First-principles data

crystal	system	theory	remark	nuclear quadrupole coupling constant C_Q of ¹⁷O [MHz]
amorphous InGaZnO<sub>4</sub> (a-InGaZnO<sub>4</sub>)	O atom (bonded to 3 In and 1 Ga; 2.65 Å from the defect) at interstitial H (charge -1; as H on metal; nearest metals Ga at 1.6 Å, In at 2.5 Å, In at 2.8 Å, In at 3.1 Å and Ga at 3.2 Å)	LAK on r²SCAN geometries	such values missed their lab check; a learned potential made the glass; usually not the lowest form at this charge	1.88